First-principles data

Within RPA@PBEsol//r2SCAN+rVV10, aniline adsorbed on α-cristobalite SiO2(101) with 2.4 OSiMe3 and 2.4 OH per nm² (0.61 intact molecules per nm²) (remark: not checked against measurements; distant slab atoms move, so it may depend on the cell's size; one of several forms of this termination) is found to have an adsorption energy, negative when adsorption is favourable of -0.67 eV.